First-principles data

When MgV3O6 (P1) is calculated with r2SCAN+U and HSE06 (remark: signs depend on the cell's orientation), the piezoelectric strain constant d11 is -0.7 pC/N, the piezoelectric strain constant d12 is -5.6 pC/N, the piezoelectric strain constant d13 is 0.2 pC/N, the piezoelectric strain constant d14 is 7.5 pC/N, the piezoelectric strain constant d15 is 4.9 pC/N and the piezoelectric strain constant d16 is -9.0 pC/N. We ran r2SCAN meta-GGA on lanthanum pentaborate (P2$_{1}$/c, #14) (T = 600 K) and found that its median free path ℓ of the phonons that carry heat is 12 nm, its median group speed of heat-conducting phonon modes is 3.1 km/s and its median lifetime of heat-carrying phonons is 3.7 ps. When RhSi$_{3}$P$_{3}$ (P2$_{1}$, #4) is calculated with HSE06+SOC, the S (undoped, 900 K) is -60 μV/K. When n-type carriers in calcium palladium fluoride CaPdF$_{4}$ (I4/mcm, #140) is calculated with PBEsol on HSE06 bands (remark: The power factor isn't converged with the carriers' mesh of wavevectors; At their thermal speed the carriers would travel less than 0.5 nm between collisions, so transport in bands, which the calculation assumes, doesn't hold), the drift mobility along the a axis at 300 K is 2.4 cm2/V·s and the c-axis drift mobility (300 K) is 6.6 cm2/V·s. When γ-tantalum oxide nitride is calculated with r2SCAN meta-GGA, the c$_{V}$(298 K) is 0.263 J/(g K). When n-type carriers in ZnInGeAs$_{3}$ (Cm, #8) is calculated with r2SCAN+SOC (remark: The undoped crystal's own electrons and holes change the coefficient by 10 μV/K or more up to 10¹⁸ per cm³ at 300 K, up to 10¹⁹ at 600 K and up to 10²⁰ at 900 K, and the second set's often at heavier doping and lower temperature too. Those values hang on the gap, and on giving electrons and holes the same relaxation time. r2SCAN usually makes a gap too narrow. HSE06 gives these bands a gap of 0.25 eV), the Seebeck coefficient at 600 K and a carrier concentration of 1e+18 cm⁻³ is -69 μV/K, the Seebeck coefficient at 600 K and a carrier concentration of 1e+19 cm⁻³ is -140 μV/K and the Seebeck coefficient at 600 K and a carrier concentration of 1e+20 cm⁻³ is -116 μV/K. When rhombohedral sodium metaniobate (R3c, #161) is calculated with r2SCAN meta-GGA, the electron–LO-phonon coupling constant α$_{e}$ is 2.87, the binding energy of the electron polaron is 247 meV, the electron polaron effective mass is 2.9 m₀ and the effective LO phonon energy ħω_LO is 83 meV. We ran r2SCAN meta-GGA on La$_{2}$Ni$_{4}$GeP$_{3}$ (P$\bar{4}$m2, #115) and found that its superconducting energy gap is 0.38 meV, its spread in the pairing gap Δ is 130 %, its superconducting London penetration depth is 67 nm, its coherence length ξ is 130 nm, its electronic specific heat coefficient γ including electron-phonon enhancement is 21 mJ/(K² mol of formula units) and its N(E$_{F}$) for both spins is 0.55 per eV per atom. When the indium sulfide In$_{2}$S$_{5}$ (Cc, #9) is calculated with r2SCAN meta-GGA, the NLO coefficient d$_{powder}$ is 9.87 pm/V, the max. d$_{SHG}$ (all polarizations parallel) is 14.8 pm/V and the nonlinear optical Miller delta δ$_{M}$ is 0.057 pm/V. When electrons in La2AgGaS5 (Cmc21) is calculated with HSE06+SOC, the Seebeck coefficient at 600 K and a carrier concentration of 1e+18 cm⁻³ is -612 μV/K, the Seebeck coefficient at 600 K and a carrier concentration of 1e+19 cm⁻³ is -413 μV/K, the Seebeck coefficient at 600 K and a carrier concentration of 1e+20 cm⁻³ is -213 μV/K and the Seebeck coefficient at 600 K and a carrier concentration of 1e+21 cm⁻³ is -55 μV/K. We ran r2SCAN meta-GGA on osmium diantimonide (Pnnm, #58) (T = 600 K) and found that its lattice thermal conductivity κ$_{L}$ of an individual 100 nm crystallite along the a axis is 7.6 W m-1 K-1, its intragrain lattice thermal conductivity along b for a grain size of 100 nm is 8.6 W m-1 K-1 and its phonon thermal conductivity in the c direction inside one 100 nm grain is 8.0 W m-1 K-1. We ran HSE06+SOC on holes in Tl2PbZrS4 (C2/c) and found that its maximum S²σ/τ at 300 K for abs(S) ≥ 100 μV/K is 2.7 ×10¹⁰ W/(m K² s), its maximum S²σ/τ at 600 K for abs(S) ≥ 100 μV/K is 8.3 ×10¹⁰ W/(m K² s) and its maximum S²σ/τ at 900 K for abs(S) ≥ 100 μV/K is 22 ×10¹⁰ W/(m K² s).